Calculated properties

compound	space group	system	functional	result
CaCs2H2F2	#139	P = 2 GPa	optB88-vdW	atomic volume 21.0 Å³ per atom
AlBa2Te4	#11	-	GAM	D(E) averaged from about 0.4 eV below to about 0.4 eV above EF 0.114 states/eV per atom
AlScN2	#160	P = 6 GPa	DFT (PBEsol)	calculated bandgap 2.96 eV
Al5P2As2Sb	#44	P = 4 GPa	HSE06 hybrid DFT	calculated direct band gap 1.580 eV